Simulation summary

crystal & symmetry & case & method & remark & result \\
\hline
GeSe & - & 2D slab & LAK & doubtful & ionization potential 6.27 eV \\
Ta4CN3 & Pm-3m & - & DFT-r2SCAN & - & volume 10.8 Å³/atom \\
calcite-type AlBO$_3$ & - & - & DFT-PBE & - & static dielectric constant 8.8 \\
stannite Cu2CdSnSe4 & I-42m & -2.4% biaxial strain in the (001) plane & DFT-r2SCAN & without LO-TO splitting & highest zone-center phonon 234 cm-1 \\
ordered Ga$_{0.5}$Al$_{1.5}$O$_3$ & R$\bar{3}$, No. 148 & R$\bar{3}$-ordered, unlike-pair fraction 50% & DFT-PBE & - & density 4.508 g/cm³; mean distance to the nearest neighbour 1.883 Å; lattice constant a 4.872 Å; lattice constant c 26.52 Å \\
Al$_5$P$_3$N$_2$ & R3m, No. 160 & - & PET-MAD-S 1.6 (machine-learned potential) & - & elastic constant C44 55.59 GPa \\
ZrSn$_3$S$_4$Se$_4$ & P3m1, No. 156 & - & PET-MAD-S 1.6+D3(BJ) (machine-learned potential) & - & lowest optical phonon at the zone centre (negative if imaginary) 17.41 cm⁻¹ \\
ordered HgSe$_{0.25}$Te$_{0.75}$ & R3m, No. 160 & - & Stillinger-Weber (force field) & - & bulk modulus 44 GPa \\
CrFeBAs & Pmn21 & - & DFT-PBE & - & density of states within about 0.2 eV of the Fermi level 0.818 states/eV per atom; spin polarisation near the Fermi level -28.54 %; largest spin moment on one atom 1.231 μB \\
Mo2SSe2Te & P3m1 & at 4 GPa & DFT-PBE & - & calculated band gap 0.23 eV \\
Hf2S3Te & P3m1 & - & vdW-DF-C09 & - & density of states within about 0.2 eV of the Fermi level 0.202 states/eV per atom \\
ordered Sc$_{0.5}$Al$_{0.5}$N & P4/mmm, No. 123 & +1.6% biaxial strain parallel to (100) & DFT-PBEsol & - & lowest optical phonon at the zone centre (negative if imaginary) 90.61 cm⁻¹ \\